First-principles data

* bismuth oxyselenide (#15): HISS+SOC computed band gap 1.94 eV
* Ba3Sr5S8 (Amm2): HSE06 hybrid DFT computed band gap 2.84 eV
* Ag<sub>3</sub>Au<sub>2</sub>Ni<sub>4</sub> (#12): HISS computed band gap 0.00 eV
* SrLi<sub>2</sub>O<sub>2</sub> (#164): MS1 computed band gap 4.73 eV
* HgAg<sub>2</sub>O<sub>4</sub> (#88): HSE06 hybrid DFT computed band gap 1.87 eV
* TaNi2Al, (110) film, about 13 Å thick: DFT (PBEsol) computed band gap 0.00 eV
* HfNi4P2 (P42/mnm), (001) surface, 3.5 Å film: DFT (PBEsol) computed band gap 0.00 eV
* Ga<sub>2</sub>Ni<sub>2</sub>LaMg (#164), (11-20) facet, 4.2 Å thick film: DFT-LDA computed band gap 0.00 eV
* AgMgCl<sub>3</sub> (#11), (110) facet, 13.1 Å thick film: HISS computed band gap 4.78 eV
* In<sub>2</sub>CuPd<sub>3</sub> (#123), (110) facet, 9.2 Å thick film: HSE12s computed band gap 0.00 eV
* orthorhombic-II hafnium dioxide, (010) facet, 4.9 Å thick film: r²SCAN+rVV10 computed band gap 5.10 eV [observed: bulk HfO2 (monoclinic, P21/c): band gap 6.0 eV (approximate)]
* Cu<sub>2</sub>Hf<sub>2</sub>GeSiSb<sub>2</sub> (#115): HSE06 hybrid DFT computed band gap 0.00 eV